* Ni3Rh4Ir (space group C2/m): r²SCAN unscreened plasma frequency 4.68 eV, √⟨v_F²⟩ 3.11 ×10⁵ m/s, product of resistivity and mean free path 7.84 ×10⁻¹⁶ Ω m², lowest plasma frequency ωp 4.28 eV, ωp,max 4.98 eV, figure of merit ρλ along the optimal transport axis 7.21 ×10⁻¹⁶ Ω m²